According to ωB97M-V//ωB97X-D3(BJ), the gas-phase dissociative electron attachment e⁻ + nBuSH → CH3CH2CH2CH2S⁻ + H (parent molecule: 1-butanethiol) (remark: not checked against measurements) has a thermochemical threshold energy at 0 K of 1.73 eV.
According to ωB97M-V//ωB97X-D3(BJ), the reaction RuO2Br2(g) + e⁻ → RuOBr2⁺(g) + O⁻(g) + e⁻ (remark: not checked against measurements; unsure, as CCSD(T) disagrees) has a thermochemical threshold energy at 0 K of 11.67 eV.
At the B2GP-PLYP-D3(BJ)//ωB97X-D3(BJ) level, the gas-phase DEA reaction SbH2I + e⁻ → SbH2⁻ + I (remark: not checked against measurements) shows a thermochemical threshold energy at 0 K of 0.86 eV.
According to PBE0-D3(BJ)//ωB97X-D3(BJ), H-atom loss on electron ionization of gaseous SiH(NH2)2 (products: Si(NH2)2⁺ + H + 2 e⁻) (remark: not checked against measurements) has a thermochemical threshold energy at 0 K of 9.86 eV.
According to r2SCAN-D4//ωB97X-D3(BJ), the gas-phase dissociative ionization e⁻ + SiI(OMe) → Si(OMe) + I⁺ + 2 e⁻ (remark: not checked against measurements) has a thermochemical threshold energy at 0 K of 13.55 eV.
According to CCSD(T)//ωB97X-D3(BJ), the gas-phase DEA channel Nb(NH2) + e⁻ → Nb⁻ + NH2 (remark: not checked against measurements; an atom's spin-orbit lowering may be too small) has a thermochemical threshold energy at 0 K of 3.06 eV.
According to r2SCAN-D4//ωB97X-D3(BJ), the gas-phase dissociative ionization e⁻ + V(SiH3)Cl3 → V(SiH3)Cl2⁺ (rearranged) + Cl + 2 e⁻ (remark: not checked against measurements) has a thermochemical threshold energy at 0 K of 11.26 eV.
At the CCSD(T)//ωB97X-D3(BJ) level, the gas-phase dissociative ionization e⁻ + SiF(OH) → Si(OH)⁺ + F + 2 e⁻ (remark: not checked against measurements) shows a thermochemical threshold energy at 0 K of 13.16 eV.